DFT results

Calculations on Ge1 Hf3 O8 (No. 10) with r²SCAN yield a volume of 11.6 A^3/atom.
Calculations on Al2NP (R3m) (+0.75% biaxial strain in the (0001) plane) with revPBE yield a volume of 15.7 A^3/atom.